DFT results

compound  symmetry  system  method  remark  result
Rb2NaAs  P63/mmc  -  OFR2  doubtful: the gap is so narrow that the bands may be inverted  direction-averaged hole mass m_h (harmonic mean) 0.954 m_e
Cs2KRbTe6  No. 8  -  DFT-r2SCAN  doubtful  direction-averaged hole mass m_h (harmonic mean) 1.235 m_e
CdAt2  No. 166  two-dimensional (2D) nanosheet, 2 layers  TASK  -  direction-averaged hole mass m_h (harmonic mean) 0.703 m_e
Sc3Ag3Te2Se4  No. 12  -  DFT-r2SCAN  -  direction-averaged hole mass m_h (harmonic mean) 0.290 m_e; shear modulus (VRH average) 21.15 GPa; aggregate Young's modulus Y (VRH) 57.04 GPa; energy of mixing ΔE_mix (reference states: ScAgTe2 and ScAgSe2, both in space group P-3m1) 7.460 meV atom⁻¹; Poisson's ratio (Voigt–Reuss–Hill average) 0.348; isotropic aggregate V_P 3.864 km/s